Computed values

acetic acid adsorbed on α-cristobalite SiO2(101) with 4.9 F per nm², molecular adsorbate, areal density 0.61 nm⁻² by r²SCAN+rVV10 → surface deformation energy 0.07 eV, adsorbate preparation energy 0.01 eV, E_int between the deformed adsorbate and surface -0.63 eV, non-local dispersion part of the adsorption energy -0.19 eV
AlMe2(OiPr) adsorbed on Si(111), with one H on each top Si atom, molecular adsorbate, areal density 0.87 nm⁻² by r²SCAN+rVV10 → surface deformation energy 0.01 eV, adsorbate preparation energy 0.07 eV, E_int between the deformed adsorbate and surface -0.54 eV, non-local dispersion part of the adsorption energy -0.36 eV
Zr(NMe2)4 adsorbed on bare RuAl(110), molecular adsorbate, areal density 1.00 nm⁻² by r²SCAN+rVV10 → surface deformation energy 0.46 eV, adsorbate preparation energy 1.24 eV, E_int between the deformed adsorbate and surface -5.08 eV, non-local dispersion part of the adsorption energy -1.21 eV
AlN(10-10) with one NH2 on each top Al and one H on each top N, with adsorbed SiCl4, molecular adsorbate, areal density 1.08 nm⁻² by r²SCAN+rVV10 → surface deformation energy 1.41 eV, adsorbate preparation energy 3.11 eV, E_int between the deformed adsorbate and surface -5.53 eV, non-local dispersion part of the adsorption energy -0.49 eV, change in vibrational zero-point energy (ZPE) due to adsorption 0.02 eV, highest harmonic wavenumber of the adsorbate 479 cm-1
GeCl4 on fluorinated monoclinic HfO2(-111) with 18.3 F/nm², molecular adsorbate, areal density 0.76 nm⁻² by r²SCAN+rVV10 (remark: the surface is metastable, as it has a lower form) → surface deformation energy 0.02 eV, adsorbate preparation energy 0.01 eV, E_int between the deformed adsorbate and surface -0.52 eV, non-local dispersion part of the adsorption energy -0.36 eV, change in vibrational zero-point energy (ZPE) due to adsorption 0.01 eV, highest harmonic wavenumber of the adsorbate 454 cm-1
NF3 adsorbate on the (110) face of fluorinated rutile TiO2, 5.2 terminal F/nm² and 5.2 bridging F/nm², molecular adsorbate, areal density 0.87 nm⁻² by r²SCAN+rVV10 (remark: the surface is metastable, as it has a lower form) → surface deformation energy 0.00 eV, adsorbate preparation energy 0.00 eV, E_int between the deformed adsorbate and surface -0.22 eV, non-local dispersion part of the adsorption energy -0.15 eV, change in vibrational zero-point energy (ZPE) due to adsorption 0.01 eV, highest harmonic wavenumber of the adsorbate 1043 cm-1
CH4 adsorbed on bare θ-TaN(0001), ending in Ta, coverage 1.12 per nm², intact by r²SCAN+rVV10 (remark: the surface is metastable, as it has a lower form) → surface deformation energy 0.00 eV, adsorbate preparation energy 0.00 eV, E_int between the deformed adsorbate and surface -0.13 eV, non-local dispersion part of the adsorption energy -0.11 eV, change in vibrational zero-point energy (ZPE) due to adsorption 0.00 eV, highest harmonic wavenumber of the adsorbate 3142 cm-1
SiH4 adsorbed on fluorinated α-Al2O3(0001), with 15.3 bridging F per nm², coverage 0.73 per nm², intact by r²SCAN+rVV10 → surface deformation energy 0.00 eV, adsorbate preparation energy 0.00 eV, E_int between the deformed adsorbate and surface -0.16 eV, non-local dispersion part of the adsorption energy -0.12 eV, change in vibrational zero-point energy (ZPE) due to adsorption 0.03 eV, highest harmonic wavenumber of the adsorbate 2241 cm-1
atomic O adsorbed on TiN(111), with a full layer of NH in the places of the next N, surface coverage 1.08 /nm² by r²SCAN+rVV10 (remark: an idealized termination; a bond of the surface opens) → surface deformation energy 3.10 eV, E_int between the deformed adsorbate and surface -8.20 eV, non-local dispersion part of the adsorption energy 0.05 eV, change in vibrational zero-point energy (ZPE) due to adsorption 0.08 eV, highest harmonic wavenumber of the adsorbate 994 cm-1
MeSO3H adsorbed on amorphous Si2N2O with 1.7 NH2, 3.4 OH and 3.4 NH per nm², molecular adsorbate, areal density 0.85 nm⁻² by r²SCAN+rVV10 (remark: one small patch, and a learned potential made the glass; the surface is metastable, as it has a lower form; at best metastable, as a reacted form is lower in r2SCAN+rVV10) → surface deformation energy 0.18 eV, adsorbate preparation energy 0.15 eV, E_int between the deformed adsorbate and surface -1.48 eV, non-local dispersion part of the adsorption energy -0.24 eV
CO2 on Si0.5Ge0.5(100)-(2×1):H, one H on every dimer atom, molecular adsorbate, areal density 0.82 nm⁻² by r²SCAN+rVV10 (remark: one random arrangement of the alloy) → surface deformation energy 0.00 eV, adsorbate preparation energy 0.00 eV, E_int between the deformed adsorbate and surface -0.19 eV, non-local dispersion part of the adsorption energy -0.12 eV, change in vibrational zero-point energy (ZPE) due to adsorption 0.01 eV, highest harmonic wavenumber of the adsorbate 2404 cm-1
tBuCOOH adsorbed on β-Si3N4(0001) with 6.0 NH2 and 6.0 NH per nm², molecular adsorbate, areal density 0.67 nm⁻² by r²SCAN+rVV10 → surface deformation energy 0.16 eV, adsorbate preparation energy 0.18 eV, E_int between the deformed adsorbate and surface -1.22 eV, non-local dispersion part of the adsorption energy -0.29 eV
Hf(NEtMe)4 adsorbed on Ru(0001), with a full layer of H in fcc hollows, molecular adsorbate, areal density 0.63 nm⁻² by r²SCAN+rVV10 (remark: at best metastable, as a reacted form is lower in r2SCAN+rVV10) → surface deformation energy 0.01 eV, adsorbate preparation energy 0.17 eV, E_int between the deformed adsorbate and surface -1.33 eV, non-local dispersion part of the adsorption energy -0.99 eV
N2/Mo(110), clean surface, molecular adsorbate, areal density 0.89 nm⁻² by r²SCAN+rVV10 → surface deformation energy 0.20 eV, adsorbate preparation energy 2.24 eV, E_int between the deformed adsorbate and surface -4.24 eV, non-local dispersion part of the adsorption energy -0.22 eV, change in vibrational zero-point energy (ZPE) due to adsorption 0.02 eV, highest harmonic wavenumber of the adsorbate 1125 cm-1
GaEt3 adsorbed on bare wurtzite ZnO(10-10), molecular adsorbate, areal density 0.75 nm⁻² by r²SCAN+rVV10 → surface deformation energy 0.62 eV, adsorbate preparation energy 1.35 eV, E_int between the deformed adsorbate and surface -4.14 eV, non-local dispersion part of the adsorption energy -0.65 eV
atomic H adsorbed on Ir(111), with a quarter layer of O in fcc hollows (2×2), surface coverage 0.98 /nm² by r²SCAN+rVV10 → surface deformation energy 0.03 eV, E_int between the deformed adsorbate and surface -2.96 eV, non-local dispersion part of the adsorption energy -0.04 eV, change in vibrational zero-point energy (ZPE) due to adsorption 0.20 eV, highest harmonic wavenumber of the adsorbate 2198 cm-1
Ta(NMe2)5 adsorbed on bare monoclinic ZrO2(-111), molecular adsorbate, areal density 0.75 nm⁻² by r²SCAN+rVV10 (remark: partly dissociated, with a bond stretched by over 18%) → surface deformation energy 1.52 eV, adsorbate preparation energy 3.93 eV, E_int between the deformed adsorbate and surface -7.80 eV, non-local dispersion part of the adsorption energy -1.23 eV
CF4 adsorbed on bare Ge(100), with buckled dimers (p(2×2)), coverage 0.78 per nm², intact by r²SCAN+rVV10 → surface deformation energy 0.00 eV, adsorbate preparation energy 0.00 eV, E_int between the deformed adsorbate and surface -0.22 eV, non-local dispersion part of the adsorption energy -0.17 eV, change in vibrational zero-point energy (ZPE) due to adsorption 0.01 eV, highest harmonic wavenumber of the adsorbate 1248 cm-1
Sn(iPr)(NMe2)3 adsorbed on bare Cu(111), molecular adsorbate, areal density 0.67 nm⁻² by r²SCAN+rVV10 (remark: partly dissociated, with a bond stretched by over 18%; at best metastable, as a reacted form is lower in r2SCAN+rVV10) → surface deformation energy 0.22 eV, adsorbate preparation energy 3.09 eV, E_int between the deformed adsorbate and surface -5.59 eV, non-local dispersion part of the adsorption energy -1.18 eV